Simulation summary

When the lithium calcium phosphide LiCaP (space group Pnma, No. 62) is calculated with DFT (r2SCAN), the second-order elastic constant C44 is 53.8 GPa, the second-order elastic constant C55 is 37.5 GPa and the second-order elastic constant C66 is 49.0 GPa.
We ran DFT (r2SCAN) on LaY2Mg (space group Immm) and found that its second-order elastic constant C44 is 9.7 GPa, its second-order elastic constant C55 is 37.1 GPa and its second-order elastic constant C66 is 34.6 GPa.
We ran r2SCAN+U on MnTeO4 (space group P2_1/c, No. 14) and found that its second-order elastic constant C46 is -43.8 GPa.
We ran DFT (r2SCAN) on the ytterbium chromium silicide YbCr2Si2 (space group I4/mmm, No. 139) and found that its second-order elastic constant C11 is 133 GPa, its second-order elastic constant C12 is 57.6 GPa, its second-order elastic constant C13 is 52.8 GPa, its second-order elastic constant C33 is 211 GPa, its second-order elastic constant C44 is 80.4 GPa and its second-order elastic constant C66 is 65.2 GPa.
We ran r2SCAN+rVV10 on NiCo3Se8 (space group C2/m) and found that its second-order elastic constant C44 is 31.1 GPa, its second-order elastic constant C55 is 15.0 GPa, its second-order elastic constant C66 is 15.4 GPa, its second-order elastic constant C15 is -0.5 GPa, its second-order elastic constant C25 is 9.5 GPa and its second-order elastic constant C35 is -10.6 GPa.
When intermetallic Rh8Ir (space group I4/mmm, No. 139) is calculated with DFT (r2SCAN), the second-order elastic constant C11 is 545 GPa, the second-order elastic constant C12 is 130 GPa, the second-order elastic constant C13 is 206 GPa, the second-order elastic constant C33 is 470 GPa, the second-order elastic constant C44 is 207 GPa and the second-order elastic constant C66 is 131 GPa.
When LaCuO2 (space group P63/mmc) is calculated with DFT (r2SCAN), the second-order elastic constant C11 is 162 GPa, the second-order elastic constant C12 is 70.0 GPa, the second-order elastic constant C13 is 78.2 GPa, the second-order elastic constant C33 is 206 GPa and the second-order elastic constant C44 is 10.5 GPa.
We ran DFT (r2SCAN) on the hafnium zirconium nitride Hf3Zr5N2 (space group Ibam, No. 72) and found that its second-order elastic constant C44 is 32.6 GPa, its second-order elastic constant C55 is 73.0 GPa and its second-order elastic constant C66 is 81.2 GPa.
We ran DFT (r2SCAN) on BaZnIn (space group C2/m) and found that its second-order elastic constant C46 is 7.0 GPa.
When Tl2Te3O7 (space group P-1, No. 2) is calculated with DFT (r2SCAN), the second-order elastic constant C45 is -2.2 GPa, the second-order elastic constant C46 is -0.8 GPa and the second-order elastic constant C56 is 4.8 GPa.
When the calcium nickel fluoride CaNiF4 (space group C2/c, No. 15) is calculated with r2SCAN+U, the second-order elastic constant C46 is 6.3 GPa.
When ordered inverse spinel dimagnesium titanate is calculated with DFT (r2SCAN), the second-order elastic constant C11 is 284 GPa, the second-order elastic constant C12 is 71.9 GPa, the second-order elastic constant C13 is 126 GPa, the second-order elastic constant C33 is 222 GPa, the second-order elastic constant C44 is 108 GPa and the second-order elastic constant C66 is 50.8 GPa.
We ran r2SCAN+U on CaMn2(P2O7)2 (space group P1, No. 1) and found that its second-order elastic constant C11 is 118 GPa, its second-order elastic constant C12 is 37.4 GPa, its second-order elastic constant C13 is 27.0 GPa, its second-order elastic constant C22 is 194 GPa, its second-order elastic constant C23 is 38.0 GPa and its second-order elastic constant C33 is 55.2 GPa.
When the dysprosium manganese oxide DyMn2O5 (space group Pbam, No. 55) is calculated with r2SCAN+U, the second-order elastic constant C11 is 211 GPa, the second-order elastic constant C12 is 113 GPa, the second-order elastic constant C13 is 123 GPa, the second-order elastic constant C22 is 374 GPa, the second-order elastic constant C23 is 123 GPa and the second-order elastic constant C33 is 372 GPa.
When the niobium ruthenium silicide NbRuSi (space group Ima2, No. 46) is calculated with DFT (r2SCAN), the second-order elastic constant C44 is 100 GPa, the second-order elastic constant C55 is 130 GPa and the second-order elastic constant C66 is 132 GPa.
When intermetallic BaSn2Bi (space group Cm, No. 8) is calculated with r2SCAN+rVV10, the second-order elastic constant C44 is 13.8 GPa, the second-order elastic constant C55 is 16.2 GPa, the second-order elastic constant C66 is 16.3 GPa, the second-order elastic constant C15 is -4.2 GPa, the second-order elastic constant C25 is 4.4 GPa and the second-order elastic constant C35 is 2.0 GPa.
When MnCoRhGa (space group F-43m) is calculated with DFT (r2SCAN), the second-order elastic constant C11 is 230 GPa, the second-order elastic constant C12 is 139 GPa and the second-order elastic constant C44 is 123 GPa.
We ran DFT (r2SCAN) on Nd3NbO7 (space group Pnma) and found that its second-order elastic constant C44 is 66.0 GPa, its second-order elastic constant C55 is 63.5 GPa and its second-order elastic constant C66 is 101 GPa.
We ran r2SCAN+rVV10 on Sn2TeSe3 (space group Pmn2_1, No. 31) and found that its second-order elastic constant C44 is 10.6 GPa, its second-order elastic constant C55 is 10.0 GPa and its second-order elastic constant C66 is 35.3 GPa.
When the cesium yttrium cadmium selenide CsYCdSe3 (space group Cmcm, No. 63) is calculated with r2SCAN+rVV10, the second-order elastic constant C44 is 10.7 GPa, the second-order elastic constant C55 is 23.8 GPa and the second-order elastic constant C66 is 16.1 GPa.
When the yttrium magnesium copper phosphide YMgCuP2 (space group P3m1, No. 156) is calculated with DFT (r2SCAN), the second-order elastic constant C11 is 177 GPa, the second-order elastic constant C12 is 47.9 GPa, the second-order elastic constant C13 is 47.4 GPa, the second-order elastic constant C33 is 86.9 GPa, the second-order elastic constant C44 is 48.7 GPa and the second-order elastic constant C14 is 5.7 GPa.
When the barium calcium gallium arsenide Ba2CaGa2As4 (space group C2/m, No. 12) is calculated with r2SCAN+rVV10, the second-order elastic constant C46 is 2.1 GPa.
When the titanium cobalt germanide TiCoGe2 (space group Pbam, No. 55) is calculated with DFT (r2SCAN), the second-order elastic constant C44 is 76.4 GPa, the second-order elastic constant C55 is 96.1 GPa and the second-order elastic constant C66 is 78.4 GPa.
We ran DFT (r2SCAN) on intermetallic Ta6MnGa2 (space group P-62m, No. 189) and found that its second-order elastic constant C11 is 320 GPa, its second-order elastic constant C12 is 120 GPa, its second-order elastic constant C13 is 182 GPa, its second-order elastic constant C33 is 268 GPa and its second-order elastic constant C44 is 120 GPa.